Calculated properties

| formula | space group | system | functional | remark | result |
|---|---|---|---|---|---|
| Ag3Te | Pm-3m, cubic | neutral Te vacancy (VTe), supercell size: 32 atoms, chemical potential limit: Ag-rich | DFT-PBEsol | doubtful | defect formation enthalpy ΔHf 1.28 eV |
| Pt8CuAg | P4/m | - | EAM (force field) | - | G_VRH 70.08 GPa; Hill-averaged Young's modulus 193.6 GPa; maximum phonon frequency at Γ (simulation cell) 191.4 cm⁻¹; energy relative to the composition-weighted average of Pt4Cu and Pt4Ag in their I4/m forms 1.087 meV atom⁻¹; Voigt-Reuss-Hill Poisson ratio ν_VRH 0.381; longitudinal wave speed cL in a polycrystal 4.301 km/s |
| CsRb3Cu2As2 | Pm | - | DFT-r2SCAN | - | heat of formation -0.42 eV per atom |
| Ir8Mo(100) surface | I4/mmm, tetragonal | film thickness 4.1 Å | PBEsol+DMFT | - | largest persistent d-electron local moment in the paramagnet 0.080 μB; max. d-shell μ_inst 1.768 μB; quasi-particle mass in units of the bare band mass 1.013 |
| BrHIY | P-3m1, trigonal | 2D sheet, layer count 1 | rVV10 | - | calculated minimum direct energy gap 3.336 eV |
| VAlF5 | Immm | (001) surface, 11.3 Å film | r2SCAN+D3(BJ)-ATM | - | CBM depth below vacuum 4.53 eV |
| Ge2HfO8Si | Pm, monoclinic | - | DFT-r2SCAN | - | calculated largest Eg near the Fermi energy 2.518 eV; calculated HOMO-LUMO gap 2.518 eV |
| CuIn4Pd5 | P4/mmm, tetragonal | - | DFT-r2SCAN | - | lattice parameter a 3.229 Å; cell length c 15.89 Å; theoretical density 10.57 g/cm^3; mean nearest-neighbour distance 2.767 Å; minimum interatomic distance 2.674 Å |